Computed values

HSE06-D3//r²SCAN+rVV10 gives CO adsorbate on a substrate-free MoSe₂ monolayer (molecular adsorbate, areal density 0.66 nm⁻²) (remark: not checked against measurements) an adsorption energy (negative if bound) of -0.17 eV.

detailed balance with unit sticking on optB88-vdW//rev-vdW-DF2 predicts that Al(N(CH3)2)I2 adsorbed on Al/Cu-terminated θ-CuAl2(101) (remark: the same calculation in rev-vdW-DF2 missed its lab check on binding energies) has a log10 of the desorption rate constant in s⁻¹ (200 °C) of -6.1, a log10 of the desorption rate constant in s⁻¹ (300 °C) of -1.8 and a log10 of the desorption rate constant in s⁻¹ (400 °C) of 1.1.